DFT results

RPBE//rev-vdW-DF2 gives the reaction Pt(CH3)3(Cp)* + O* → Pt(CH2)(CH3)2(Cp)* + OH* on Pt(111) (remark: this method puts whole depositions too far uphill; an adsorbate's ring lies on the surface, and has nearly left its metal) a reaction energy with each species adsorbed separately of -0.69 eV.
r2SCAN+rVV10 predicts that the reaction C2H5* + H* → C2H6(g) (recombinative desorption) at two bonded surface atoms (Ga-C2H5 and As-H) on otherwise clean (110)-oriented GaAs surface (surface supercell of 1.35 nm²) (remark: not checked against measurements) has a reaction energy including product desorption of -0.13 eV, an E_rxn, adsorbed final state, no desorption of -0.39 eV and a product desorption energy of 0.26 eV.
PBE0-D3(BJ) on r2SCAN+rVV10 geometries predicts that the reaction Ga-O + CH3OH → Ga-OCH3 + H-O of one molecule with one Ga-O bond in InGaZnO4 (amorphous) (one scissile bond of 1.84 Å chosen for a low-energy product, 4 O around the attacked Ga, 2 Ga and 1 Zn around the leaving O at 111° and 123° to the scissile bond) (remark: the same calculation in r2SCAN+rVV10 missed its lab check on reaction energies; a learned potential made the glass; other bonds change too; the search is unsure in glasses with a metal) has a ΔEr with respect to the isolated gas molecule and the empty glass host (exothermic if < 0) of 0.10 eV.
HSE06-D3(BJ)//r2SCAN+rVV10 with a ωB97M-V cluster correction gives the reaction I* + H* → HI(g) (recombinative desorption) at two top atoms that face each other across a trough (Ge-I and Sn-H) on Ge(110) with H termination away from the reaction site (surface supercell of 1.36 nm²) (remark: not checked against measurements) a reaction energy including product desorption of 2.83 eV.